Computed values

gaseous WCl6⁻, doublet, anion of: tungsten hexachloride / ωB97X-D3(BJ) / ZPE correction 0.196 eV / lowest vibrational frequency in the harmonic approximation 80 cm^-1 / max. harmonic vib. freq. 394 cm^-1
gaseous WO2(OH)2⁻, doublet, anion of: dihydroxodioxotungsten / ωB97X-D3(BJ) / ZPE correction 0.895 eV / lowest vibrational frequency in the harmonic approximation 159 cm^-1 / max. harmonic vib. freq. 3916 cm^-1
gaseous In(hmds)⁺, doublet, cation of: (bis(trimethylsilyl)amido)indium / ωB97X-D3(BJ) / ZPE correction 6.221 eV
gaseous TiCpF2⁻, triplet, anion of: (cyclopentadienyl)difluorotitanium / ωB97X-D3(BJ) (remark: a ground state's spin is unsure) / ZPE correction 2.357 eV
gaseous SnCl3(NHMe), name: trichloro(methylamido)tin / ωB97X-D3(BJ) / ZPE correction 1.584 eV
gaseous In(OH)2⁺, singlet, cation of: dihydroxoindium / ωB97X-D3(BJ) / ZPE correction 0.702 eV / lowest vibrational frequency in the harmonic approximation 121 cm^-1 / max. harmonic vib. freq. 3823 cm^-1
gaseous Ge(NCO)4, name: tetrakis(isocyanato)germane / ωB97X-D3(BJ) / ZPE correction 1.506 eV
gaseous CF3NF2, name: pentafluoromethylamine / ωB97X-D3(BJ) / ZPE correction 0.666 eV / lowest vibrational frequency in the harmonic approximation 104 cm^-1 / max. harmonic vib. freq. 1310 cm^-1
gaseous P(OMe)⁻, doublet, anion of: methoxophosphorus / ωB97X-D3(BJ) / ZPE correction 1.121 eV / lowest vibrational frequency in the harmonic approximation 122 cm^-1 / max. harmonic vib. freq. 3036 cm^-1
gaseous SiH2Br, name: bromosilyl radical / ωB97X-D3(BJ) / ZPE correction 0.446 eV
gaseous MoF(OH)⁺, quartet, cation of: fluoro(hydroxo)molybdenum / ωB97X-D3(BJ) / ZPE correction 0.412 eV
gaseous MnCl(CO), name: carbonylchloromanganese / ωB97X-D3(BJ) / ZPE correction 0.231 eV / lowest vibrational frequency in the harmonic approximation 56 cm^-1 / max. harmonic vib. freq. 2083 cm^-1
gaseous TaF5(AsH3)⁻, doublet, anion of: (arsine)pentafluorotantalum / ωB97X-D3(BJ) / ZPE correction 0.919 eV
gaseous InCl3(PMe3), name: trichloro(trimethylphosphine)indium / ωB97X-D3(BJ) / ZPE correction 3.230 eV
gaseous MoMeCl2⁺, triplet, cation of: dichloro(methyl)molybdenum / ωB97X-D3(BJ) / ZPE correction 1.015 eV / lowest vibrational frequency in the harmonic approximation 60 cm^-1 / max. harmonic vib. freq. 3152 cm^-1
gaseous AlCl(NEtMe)⁻, singlet, anion of: chloro(ethylmethylamido)aluminium / ωB97X-D3(BJ) / ZPE correction 3.028 eV
gaseous GeFBr2⁻, singlet, anion of: dibromofluorogermyl radical / ωB97X-D3(BJ) / ZPE correction 0.091 eV
gaseous Rh(MeCp)(C2H4), name: (ethylene)(methylcyclopentadienyl)rhodium / ωB97X-D3(BJ) / ZPE correction 4.528 eV
gaseous SiCl(NMe2)2⁻, singlet, anion of: chlorobis(dimethylamido)silicon / ωB97X-D3(BJ) / ZPE correction 4.511 eV
gaseous CoClBr⁻, triplet, anion of: bromochlorocobalt / ωB97X-D3(BJ) / ZPE correction 0.048 eV
gaseous SnEt⁻, triplet, anion of: ethyltin / ωB97X-D3(BJ) / ZPE correction 1.723 eV / lowest vibrational frequency in the harmonic approximation 192 cm^-1 / max. harmonic vib. freq. 3092 cm^-1
gaseous AsH(iPr), name: hydrido(isopropyl)arsenic / ωB97X-D3(BJ) / ZPE correction 2.756 eV
gaseous SnH3(SiMe3)⁺, doublet, cation of: trihydrido(trimethylsilyl)tin / ωB97X-D3(BJ) / ZPE correction 3.567 eV
gaseous GaMe2(NMe2)⁺, doublet, cation of: (dimethylamido)dimethylgallium / ωB97X-D3(BJ) / ZPE correction 4.173 eV
gaseous AlH2(NMe3)⁺, singlet, cation of: dihydrido(trimethylamine)aluminium / ωB97X-D3(BJ) / ZPE correction 3.753 eV
gaseous GaMe2(OSiH3)⁺, doublet, cation of: dimethyl(siloxo)gallium / ωB97X-D3(BJ) / ZPE correction 2.720 eV
gaseous SbH2F⁺, doublet, rearranged, cation of: fluorodihydridoantimony / ωB97X-D3(BJ) / ZPE correction 0.413 eV
gaseous LiCp, name: (cyclopentadienyl)lithium / ωB97X-D3(BJ) / ZPE correction 2.320 eV
gaseous Hf(OH), name: hydroxohafnium / ωB97X-D3(BJ) / ZPE correction 0.320 eV
gaseous TeEtCl, name: chloro(ethyl)tellurium / ωB97X-D3(BJ) / ZPE correction 1.826 eV
gaseous TiCl4(OMe2)⁺, doublet, cation of: tetrachloro(dimethyl ether)titanium / ωB97X-D3(BJ) / ZPE correction 2.413 eV
gaseous MoCp(OH)⁻, doublet, anion of: (cyclopentadienyl)(hydroxo)molybdenum / ωB97X-D3(BJ) / ZPE correction 2.579 eV